Calculated properties

Within ωB97M-V/SMD//B3LYP-D4 with 12 explicit outer waters, aqueous [MoO2(C6H5O)(OH)(H2O)2] (octahedral, singlet, ligand bound by 1 phenolic O; ligand, in any protonation state: phenolate) is found to have a total outer-water charge (IAO) of 0.16 e.

Within ωB97M-V/SMD//B3LYP-D4 with 12 explicit outer waters, aqueous [Cu(C2F3O2)(H2O)3] (tetrahedral, singlet, ligand bound by 1 carboxyl O; ligand, in any protonation state: trifluoroacetate) is found to have a total outer-water charge (IAO) of 0.05 e.

[RuF₂(H₂O)₄](aq) (octahedral coordination, spin singlet) was studied in ωB97M-V/SMD//B3LYP-D4 with 12 explicit outer waters, where its total outer-water charge (IAO) equals 0.04 e.

[MnF₃(H₂O)₃](aq) (octahedral, S = 2) was studied in ωB97M-V/SMD//B3LYP-D4 with 12 explicit outer waters, where its total outer-water charge (IAO) equals 0.15 e.

Fe(C₂H₄NO₂)(H₂O)₄²⁺ (aq) (octahedral, sextet, ligand bound by 1 O on N and 1 carbonyl O, protonated at amide N; ligand, in any protonation state: acetohydroxamate) was studied in ωB97M-V/SMD//B3LYP-D4 with 12 explicit outer waters, where its total outer-water charge (IAO) equals 0.54 e.

Within ωB97M-V/SMD//B3LYP-D4 with 12 explicit outer waters, aqueous [Zr(O2)(OH)3(H2O)]⁻ (roughly trigonal prismatic, singlet, ligand bound by 2 O; ligand, in any protonation state: peroxide) is found to have a total outer-water charge (IAO) of -0.37 e.

[WOF₃(H₂O)₂](aq) (octahedral, spin multiplicity 2) was studied in ωB97M-V/SMD//B3LYP-D4 with 12 explicit outer waters, where its total outer-water charge (IAO) equals 0.26 e.

Within ωB97M-V/SMD//B3LYP-D4 with 12 explicit outer waters, Ti(NH₂O)(OH)(H₂O)₄²⁺ (aq) (pentagonal bipyramidal, singlet, ligand bound by 1 O on N and 1 amine N; ligand, in any protonation state: hydroxylamine) is found to have a total outer-water charge (IAO) of 0.66 e.

[Cu(N₂H₄)(H₂O)₃]+ in water (tetrahedral, singlet, ligand bound by 1 amine N; ligand, in any protonation state: hydrazine) was studied in ωB97M-V/SMD//B3LYP-D4 with 12 explicit outer waters, where its total outer-water charge (IAO) equals 0.15 e.

Within ωB97M-V/SMD//B3LYP-D4 with 12 explicit outer waters, [PbCl(OH)(H₂O)₂](aq) (seesaw, S = 0) is found to have a total outer-water charge (IAO) of -0.07 e.

Al(C₂H₅NO₂)(OH)(H₂O)₄²⁺ (aq) (octahedral, singlet, ligand bound by 1 carboxyl O, protonated at amine N; ligand, in any protonation state: glycinate) was studied in ωB97M-V/SMD//B3LYP-D4 with 12 explicit outer waters, where its total outer-water charge (IAO) equals 0.49 e.

Mg(C₆H₅O₇)(H₂O)₃⁻ (aq) (octahedral, singlet, ligand bound by 1 alcohol OH and 2 carboxyl O, protonated at coordinated alcohol O; ligand, in any protonation state: citrate) was studied in ωB97M-V/SMD//B3LYP-D4 with 12 explicit outer waters, where its total outer-water charge (IAO) equals -0.15 e.